Simulation summary

Q: What does HSE give for V_O–F complex near the a-SiO₂/a-InGaZnO₄ interface, model 2 (0.4 Å into the amorphous SiO2 from interface 1) (remark: one site in one model; includes a wider rearrangement of the stack; not checked against measurements)?
A: The binding energy (positive if bound) relative to interstitial F 5.4 Å into the amorphous SiO₂, Fermi level at the VBM of amorphous InGaZnO₄ is 3.68 eV, the binding energy (positive if bound) relative to interstitial F 5.4 Å into the amorphous SiO₂, Fermi level at mid-gap of amorphous InGaZnO₄ is 5.00 eV and the F dissociation energy to interstitial F 5.4 Å into a-SiO₂, EF at the CBM of a-InGaZnO₄ is 3.50 eV.